{"formula": "ScAuO₃", "sg": "Cmmm", "case": "Zn-on-Au substitution (Zn_{Au}) (site 2 of 2), site fraction 1/6", "xc": "DFT (PBEsol)", "total spin magnetic moment of the cell [μB]": 1, "largest single-site spin moment (m_max) [μB]": 0.143}
{"formula": "WPt2Ni2", "sg": "C2/m", "xc": "BEEF-vdW", "D(E) averaged from about 0.4 eV below to about 0.4 eV above EF [states/eV per atom]": 0.884}
{"formula": "BaSrAgSbO₆", "sg": "I4̄", "xc": "DFT (PBEsol)", "remark": "doubtful", "electron band mass [m_0]": 1.59}
{"formula": "Sc₄IrCoNi₂", "sg": "R3̄m", "xc": "MACE-MPA-0 (machine-learned potential)", "second-order elastic constant C44 [GPa]": 53.90, "Poisson's ratio from the Hill-averaged bulk and shear moduli": 0.322, "longitudinal sound velocity vl (polycrystalline) [km/s]": 5.242, "vt (polycrystal) [km/s]": 2.684, "Debye temperature (elastic) [K]": 355.0}
{"formula": "TiAu₂", "sg": "I4/mmm", "case": "As-on-Au substitution (As_{Au}), site fraction 1/18", "xc": "DFT (PBEsol)", "D(E) averaged from about 0.4 eV below to about 0.4 eV above EF [states/eV per atom]": 0.704, "electron spin polarization in an energy window around EF [%]": 4.38, "total spin magnetic moment of the cell [μB]": 1.877, "largest single-site spin moment (m_max) [μB]": 0.283}
{"formula": "BaO", "sg": "F-43m", "xc": "DFT (PBEsol)", "longitudinal sound velocity vl (polycrystalline) [km/s]": 3.701, "vt (polycrystal) [km/s]": 1.415, "Debye temperature (elastic) [K]": 162.1, "experiment": "BaO (rock salt, Fm-3m): longitudinal speed of sound 4.528 km/s (296 K, adiabatic, Hill average of single-crystal constants, ultrasonic pulse), transverse speed of sound 2.43 km/s (298 K, adiabatic, Hill average of single-crystal constants, ultrasonic pulse), Debye temperature 297 K (296 K, from elastic constants, Hill average of single-crystal constants)"}
{"formula": "Ba₃As₂O₈", "sg": "R3̄m", "xc": "DFT-LDA", "calculated largest spacing between adjacent energy levels near the Fermi level [eV]": 4.106, "calculated HOMO-LUMO gap [eV]": 4.106}
{"formula": "TaOI₂", "case": "neutral missing Ta atom (v_{Ta}) in a sheet, vs. pure elements, 32 atoms/cell", "xc": "MACE-MPA-0 (machine-learned potential)", "formation energy E_f [eV]": 3.36}